Calculated properties

Calculations on Mg on Hf's site next to Sn on Hf's site in monoclinic HfO2 (P21/c) (in its lowest form at each charge) with DD-r2SCAN (remark: not checked against measurements) yield a relaxation volume for q = -2, E_F at the VBM of 3.5 Å3, a relaxation volume (charge state -2, electron reservoir at the CBM) of 1.0 Å3, a change in formation energy per unit tensile biaxial strain in the (001) plane for charge state -2 with the Fermi level at the valence band maximum of -2 meV/% and a strain coefficient of the formation energy for uniaxial stress along [100], tension positive, charge state q = -2, E_F = VBM of -98 meV/%. Calculations on the reaction Mo(NH)(PF3)4* → Mo(NH)(PF3)3* + PF3* on Mo/N-terminated β-Mo2N(001) with rev-vdW-DF2 (remark: this method puts whole depositions too far uphill; a bond is so stretched that an adsorbate may be little more than its pieces) yield an energy of reaction with all species adsorbed separately of -0.38 eV. Calculations on an Al atom (bonded to 3 O at 1.78 to 1.80 Å and 1 Al at 2.70 Å; 1.5 Å from the defect's centre; 5.6 Å into the amorphous Al2O3 from the interface) at an O vacancy (charge 0; 4.2 Å into the amorphous Al2O3 from the interface) in a stack of amorphous HfO2 on amorphous Al2O3 with r2SCAN ΔSCF on HSE06 geometries (remark: atoms' shifts narrowly missed their lab check; one small model of the interface; the frozen core made Al's shifts 12% off in test molecules) yield an Al 2p chemical shift from the average binding energy in the bulk-like region of the amorphous Al2O3 in the absence of the defect of -1.15 eV. Calculations on zirconium substituted for one titanium atom lying 1.3 Å beneath the aluminum-terminated (110) surface of gamma TiAl (indexed on the four-atom unit cell) with rev-vdW-DF2 (remark: this method missed its lab check on pure metals) yield a reaction energy ΔE for host + Zr(s) → Zr-substituted host + Ti(s) of 0.00 eV and a segregation energy relative to the equivalent site 4.2 Å below the surface (negative if this site is favored) of -0.08 eV. With ωB97M-V//r2SCAN+rVV10, we obtain for the reaction O-Sb(OEt)2* + Sb(SiMe3)3 → O-Sb(OEt)(Sb(SiMe3)2)* + SiMe3(OEt) (ligand swap with a co-reactant; following O-H* + Sb(OEt)3 → O-Sb(OEt)2* + EtOH; the grafted Sb is bonded to one O of the surface) on silanol-terminated SiO2(101) in the α-cristobalite structure, α_OH = 4.9 OH/nm² (single silanols only) (surface cell area 1.63 nm²) (remark: not checked against measurements; includes a rearrangement after desorption) an E_a,overall incl. desorption (largest energy increase from any state to a later one) of 1.41 eV. Calculations on the reaction Si-O + CH3OH → Si-OCH3 + H-O of one molecule with one Si-O bond in amorphous organosilica (SiCOH) with a quarter of its siloxane linkages replaced by Si-CH2-Si (represented by Si32C16O48H32) (in the final state after cleaving one typical 1.62 Å bond of a 143° Si–O–Si bridge, attacked Si center with 3 O and 1 C ligands, leaving O linked to 2 Si) with r2SCAN+rVV10 (remark: the glass is a bond-switching model; other bonds change too) yield a leaving-group distance d(Si–O_lg) at the attacked Si of 2.72 Å, a distance of the molecule's oxygen atom from the attacked silicon atom of 1.68 Å, a distance d(O–H) between the molecule's O and the H being transferred of 3.32 Å and a distance d(O–H) between the leaving and transferred atoms of 0.96 Å. Calculations on gaseous GeMeBr2 (name: dibromo(methyl)germanium) with binary-encounter-Bethe (BEB) theory on G0W0 levels//ωB97X-D3(BJ) (remark: not checked against measurements) yield a total electron impact ionisation cross-section at 10 eV of 0.158 Å², a total electron impact ionisation cross-section at 12 eV of 1.03 Å², a total electron impact ionisation cross-section at 15 eV of 3.52 Å², a total electron impact ionisation cross-section at 20 eV of 7.46 Å², a total electron impact ionisation cross-section at 30 eV of 12.3 Å² and a total electron impact ionisation cross-section at 50 eV of 15.3 Å². Calculations on HI adsorbed on Ir(111) already carrying 2.9 PF3 adsorbates per square nanometre (1.03 nm² surface supercell) with rev-vdW-DF2 (remark: this method missed its lab check on clean surfaces) yield an adsorption energy ΔE_ads (exothermic negative) of -0.78 eV. Calculations on Mg on Ga's site next to S on As's site in zinc-blende GaAs (F-43m) (in its lowest form at each charge) with DD-r2SCAN yield a lowest eigenvalue of the elastic dipole tensor in charge state 0 (positive for lattice expansion) of 1.0 eV, a P_2 (q = 0), elastic dipole tensor eigenvalue with P_1 ≤ P_2 ≤ P_3 (positive for expansion) of 1.3 eV and a P_1 in the 0 charge state (elastic dipole principal values ordered P_1 ≥ P_2 ≥ P_3, positive for dilatation of the crystal) of 1.3 eV. Calculations on a free-standing 1.09 nm diameter [100] nanowire of tetragonal diplatinum silicide (#139) (24 atoms/cell, cell formula Pt16Si8, 300 K, I ∥ wire axis) with PBEsol on rescaled r2SCAN geometries (remark: not checked against measurements) yield a ballistic conductance of 8.32 G₀, a ballistic Landauer conductance per cross-sectional area G/A of 0.690 ×10¹⁵ S/m², a ballistic conductance per unit area normalised by its bulk value of 1.38 and a (σ/τ)/(σ/τ)_bulk at equal constant τ of 0.682. With r2SCAN molecular dynamics, we obtain for the recoil ejection of F from the surface of α-Al2O3(0001) fluorinated with 5.1 nm⁻² terminal F and 5.1 nm⁻² bridging F (single recoil event of 14.99 eV, F knocked outward at 0° to the surface normal, starting 2.33 Å below the highest atom, 3 F-Al bonds to the substrate, 1.37 nm² supercell at 0 K) a backward pull on the F atom 4.41 fs into the trajectory of 3.09 eV/Å, a backward pull on the F atom 9.07 fs into the trajectory of 5.77 eV/Å, a backward pull on the F atom 13.39 fs into the trajectory of 6.99 eV/Å, a backward pull on the F atom 19.45 fs into the trajectory of 4.62 eV/Å, a backward pull on the F atom 26.44 fs into the trajectory of 2.97 eV/Å and a backward pull on the F atom 35.99 fs into the trajectory of 1.88 eV/Å. With DLPNO-CCSD(T)/CBS//B3LYP-D4 plus ωB97M-V/SMD solvation, we obtain for the reaction in water with H2O and Si(OH)3(Si(GeH3)2(SiH3)) as reactants and Si(OH)4 and SiH(GeH3)2(SiH3) as products (in pure water, 1 M undissociated molecules, continuum solvation only) (remark: checked against only a few measurements) a ΔG at 25 °C of -112.3 kJ/mol. With rev-vdW-DF2, we obtain for atomic Cl adsorbed on Si-terminated tetragonal MoSi2(112) precovered with 3.6 (Cp) per nm² (1.65 nm² cell) (remark: this method missed its lab check on clean surfaces; the search may have missed a lower arrangement of the layer) an adsorption energy ΔE_ads (exothermic negative) of -3.42 eV. Calculations on As on N's site next to Mn on Ga's site in wurtzite GaN (P63mc) (charge +1, spin 3/2, about Cs symmetry, nucleus: Ga with 4 N at 1.94 to 1.98 Å, 3.29 Å from the atom with the most spin, mean of 2 alike) with r2SCAN on HSE06 geometries yield a ⁶⁹Ga quadrupole coupling constant of 8.90 MHz and a site spin magnetisation (Voronoi-cell integration) of 0.012 electrons. With r2SCAN+rVV10, we obtain for the reaction In(CH3)2* → InCH3* + CH3* (decomposition of an adsorbed fragment; the group's CH3 moves to a surface Ge atom that is three or more bonds from its site, and its In atom bonds to a surface Ge atom that is two bonds from its site) at the two atoms of one dimer (Ge-In(CH3)2 and Ge-CH3) on Ge(001) 2×1 surface without co-adsorbates (surface cell area 2.56 nm²) (remark: the reference surface relaxed to a lower form) a ΔZPE‡ of -0.02 eV and a zero-point vibrational contribution to the energy of reaction of 0.04 eV. Calculations on an Y-for-Zr substitution paired with an Y-for-Zr substitution in monoclinic zirconium dioxide (#14) (charge -1, spin 1/2, about C1 symmetry, nucleus: O with 2 Zr at 2.02 to 2.05 Å and 1 Y at 2.28 Å, 2.81 Å from the atom with the most spin) with HSE (remark: this charge is never the stable one) yield a Fermi contact hyperfine coupling a_iso of ¹⁷O of -2.32 MHz, a ¹⁷O anisotropic HFCC A_aniso (A∥ = A_iso + 2A_aniso) of -3.57 MHz, a C_Q(¹⁷O) of 1.09 MHz, a quadrupolar asymmetry parameter η_Q of 0.31, a site spin magnetisation (Voronoi-cell integration) of 0.018 electrons and a PAW-sphere p spin population of the atom of 0.017 electrons. With HSE06 ΔSCF on r2SCAN geometries, we obtain for an O atom (neighbours Ga at 1.82 Å (which has 4 O), Zn at 1.91 Å (4 O), In at 2.08 Å (4 O); 3.29 Å from the defect) at an O vacancy holding two H (charge 0; as two H on metals; the missing O was bonded to 4 Zn; nearest metals Zn at 1.8 Å, Zn at 2.1 Å, Zn at 2.4 Å, Zn at 2.8 Å and Ga at 3.4 Å) in amorphous phase of In-Ga-Zn-O with 1:3:6 cation stoichiometry (remark: not checked against measurements; a learned potential made the glass) an E_B(O 1s) − ⟨E_B(O 1s, defect-free film)⟩ of 0.52 eV. Calculations on the C interstitial in indium(III) phosphide (in the q = +2 charge state) with HSE06 (partly with r2SCAN force constants) + T-matrix (remark: not checked against measurements; the defect's scattering is probably a little low; a charged defect's resonance can depend on the cell's size; from a small supercell, whose images affect the defect strongly) yield a lowest-lying phonon scattering resonance frequency, phase-shift derived, sharp or broad of 1.3 THz. With GGA-PBEsol, we obtain for Br migration by the interstitial mechanism in HfSiO4 (I41/amd) (path: the lowest for long-range travel along one line, charge +1) (remark: a rival form or path lies close; not checked against measurements) an activation volume for migration (positive when the barrier increases with pressure) of 3.2 Å3, a strain derivative of the migration barrier for biaxial strain in the (001) plane (tensile positive) of -119 meV/%, a min. dE_m/dε over orientations (uniaxial stress ∥ [100], tensile ε > 0) of -179 meV/% and a highest change in migration barrier per unit tensile strain over all orientations, uniaxial stress along [100] of 67 meV/%. Calculations on randomly placed Ni atoms on Al sites in cubic aluminum (#225) (defect-to-lattice-site ratio 2.9:100) with GGA-PBEsol yield a theoretical density of 2.91 g/cm3 and a (V − V_perfect)/V_perfect at equal number of lattice sites (uncertainty ≥ 0.5 pp) of -1.9 %. Calculations on a K-for-Ga substitution in beta-gallium(III) oxide (charge -1, spin 1/2, on the Ga site with 6 O at a mean 2.00 Å, about C1 symmetry, nucleus: O with 3 Ga at 1.85 to 1.97 Å, 2.5 Å from the atom with the most spin) with r2SCAN on HSE06 geometries (remark: this charge is never the stable one; in a test radical the isotropic part was over 25% off the all-electron value) yield a Fermi contact hyperfine coupling a_iso of ¹⁷O of -40.2 MHz and a ¹⁷O anisotropic HFCC A_aniso (A∥ = A_iso + 2A_aniso) of -26.4 MHz. With rev-vdW-DF2, we obtain for Ru(dmbd)(CO)3* → Ru(CO)3* + dmbd* on Ru(10-15) with 5.9 NH nm⁻² preadsorbed (1.69 nm² cell, dmbd: 2,3-dimethylbutadiene) (remark: this method missed its lab check on clean surfaces' barriers; the layer rearranges into a higher form than its reference, and a lower one may exist; the search may have missed a lower arrangement of the layer; the clean surface was searched harder than the layer) a ΔE_a,app (covered − clean), with gas-phase reference states of 2.03 eV. Calculations on a Mo atom (in ClMoO2; bonded to 2 O and Cl, and to N of the surface) of the adsorbed product of the step N-H* + MoO2Cl2 → N-MoO2Cl* + HCl on θ-TaN(0001), with a full layer of NH in the places of the next N (adsorbed at a surface density of 1.12 × 10¹⁴ per cm²) with PBEsol ΔSCF on r2SCAN+rVV10 geometries (remark: not checked against measurements; an idealized termination; the program warned about the relaxation's electronic state; the slab is probably too thin, so it may be 0.4 eV off; the product may have lower forms; less sure for a transition metal in a compound) yield a Mo 3d5/2 CLS (reference: Mo bonded to 2 O and 2 Cl in MoO2Cl2 gas, adsorbate-free surface WF added) of -6.24 eV. With HISS, we obtain for an O vacancy near the interface of amorphous HfO2 on amorphous In2O3 (0.6 Å into the amorphous In2O3 from interface 1) (remark: one site in one model; shallow levels aren't counted; includes a wider rearrangement of the stack; a lower structure may be missing) a stable defect charge from VBM to CBM of amorphous In2O3 of 2 e.